Cs6OSe2 [P-3m1], at 1 GPa by RS-DDH → calculated band gap 3.47 eV
AuSrO2 [C2/m] by LC-ωPBE → calculated band gap 7.93 eV
beta-WP2, +2.4% shear strain between [100] and [001] by HSE → density of states N(E) averaged over approximately E_F ± 0.2 eV 0.120 states/eV per atom
WSrBa2S6 [C2/m] by evGW@r2SCAN → calculated minimum direct band gap 1.475 eV
tetragonal HfSrO3, +1.5% uniaxial strain along [110] by SCAN+rVV10 → calculated band gap 4.53 eV [observed: unstrained HfSrO3 (cubic perovskite, Pm-3m): band gap 6.1 eV]
Au2ZnGeSe4 [Pmn21] by GGA-PBEsol → formation energy per atom -0.18 eV/atom
Al2Cu2PtIrHf2 [P-4m2], on the lattice of Ti2IrPtCu2Al2 by DFT-LDA → density of states N(E) averaged over approximately E_F ± 0.2 eV 0.481 states/eV per atom
ZnBeSe2 [Cm] by GW (G₀W₀@r2SCAN) → calculated band gap 3.55 eV
Mo2Co4NbTa [P-4m2], +0.5% biaxial strain in the (001) plane by GGA-PBEsol → calculated band gap 0.00 eV
Sn4Cu2NbZr [Cmm2], Cmm2 order by SevenNet-0 (machine-learned potential) → largest normal-mode wavenumber at the simulation cell's Brillouin-zone center 190.6 cm^-1, total-energy difference E − E(ordered P4mm) 4.955 meV per atom
Nb3SnPb2O9 [Cmmm], +2.25% shear strain between [100] and [001] by PBEsol+DMFT → largest long-lived d-shell local moment in the paramagnetic state 0.193 μ_B, largest instantaneous d-electron local moment 1.486 μ_B, m*/m_band 1.182
Si2H2Cl4 [P21/c] by r²SCAN (remark: doubtful) → m_h* (harmonic average over directions) 5.884 m_0